Computed values

Al3GaP2Sb2 (space group C2) was studied in AK13, where its electron effective mass equals 0.45 m_e.
Within r²SCAN, Ti₂C (dititanium carbide) (space group P4₂/mnm, tetragonal) (constrained to the Zr₂C lattice) is found to have a density of states within about 0.2 eV of the Fermi level of 0.848 states/eV per atom, a Drude plasma energy (mean over directions) of 3.207 eV, a Drude plasma energy (in the basal plane) of 2.872 eV, a Drude plasma energy (along c) of 3.790 eV, a resistivity times mean free path, ρλ (mean over directions) of 13.73 10⁻¹⁶ Ω m² and a resistivity times mean free path, ρλ (in the basal plane) of 17.02 10⁻¹⁶ Ω m².
AlGa₃Se₄F₄ (space group P3m1, trigonal) was studied in PET-MAD-S 1.6+D3(BJ) (machine-learned potential) (remark: without LO-TO splitting), where its highest zone-center phonon equals 812 cm-1.
SrMn₂Sb₂ (space group P3̄m1, trigonal) (biaxial ε∥ = -1%, (0001) plane) was studied in r²SCAN+SOC (remark: not the ground state), where its density of states within about 0.2 eV of the Fermi level equals 0.614 states/eV per atom, its largest spin moment on one atom equals 4.004 μB and its largest orbital moment on one atom, in size equals 0.023 μB.